Computed values

compound & case & theory & length of the new Cl-Li bond in the product [Å] \\
\hline
LiF (100) & ligand transfer F* + CH3COCl → Cl* + CH3COF, which hands Cl to a top Li atom (originally bonded to 5 F), A = 1.18 nm² per surface cell & r²SCAN+rVV10 & 2.37 \\